Computed values

At the learned potential, on a structure that it relaxed and DFT didn't level, the (110) gamma-brass Ag$_9$In$_4$ surface shows a sulfur adsorption energy predicted by a machine-learning interatomic potential on a structure optimised by the potential rather than by DFT of -0.98 eV.